Computed values

Ge(111) surface with H termination, reaction GeH3SiH3(g) + H* → SiH3* + GeH4(g) (exchange with a surface group; the two bonds swap partners) at a surface Ge atom, 1.25 nm² simulation cell | RPBE//r²SCAN+rVV10 (remark: not checked against measurements) | activation barrier (from the adsorbed state) 2.18 eV | transition-state energy (relative to the separated reactants) 2.34 eV | reverse barrier (from the adsorbed products) 2.29 eV | overall barrier (largest rise from any state to a later one, desorption included) 2.34 eV
α-cristobalite SiO2(101) surface with 4.9 single silanol groups/nm², reaction O-Zr(NEtMe)2(OH)* + H2O → O-Zr(NEtMe)(OH)2* + HNEtMe (co-reactant's ligand exchange; following O-H* + Zr(NEtMe)4 → O-Zr(NEtMe)3* + HNEtMe and then O-Zr(NEtMe)3* + H2O → O-Zr(NEtMe)2(OH)* + HNEtMe; the grafted Zr is bonded to one O and one OH of the surface), computational cell spanning 1.63 nm^2 | r²SCAN+rVV10 (remark: this method missed its lab check on barriers) | activation barrier (from the adsorbed state) 0.29 eV | transition-state energy (relative to the separated reactants) -0.57 eV | reverse barrier (from the adsorbed products) 1.02 eV | overall barrier (largest rise from any state to a later one, desorption included) 0.95 eV
(0001) surface of β-Si3N4 terminated by Cl (6.0 nm⁻²) and NH (6.0 nm⁻²), etch step (*N)2(*NH)SiCl + HF(g) + HF(g) → (*N)2SiClF + *NH2 + HF(g) (HF breaking the Si-N back bond (to *NH), with a second HF as the proton's relay), lateral cell size: 1.50 nm² | HSE06-D3(BJ)//r²SCAN+rVV10 with a CCSD(T) cluster correction (remark: r2SCAN+rVV10 missed its lab check on barriers; a higher saddle may lie on the way; the path runs on past a lower adduct) | activation barrier (from the adsorbed state) 1.92 eV | transition-state energy (relative to the separated reactants) 1.47 eV | reverse barrier (from an intermediate) 1.05 eV | overall barrier (largest rise from any state to a later one, desorption included) 1.96 eV
fully OH-capped Si(111) (1:1 ratio of OH to top-layer Si), etch step (*Si)3Si(OH) + HCl(g) → (*Si)2SiCl(OH) + *SiH (HCl breaking the Si-Si back bond), lateral cell size: 1.15 nm² | rev-vdW-DF2//r²SCAN+rVV10 (remark: r2SCAN+rVV10 missed its lab check on barriers; a higher saddle may lie on the way; a lower path may exist; the saddle covers only a later part of the step) | activation barrier (from the adsorbed state) 1.39 eV | transition-state energy (relative to the separated reactants) 0.83 eV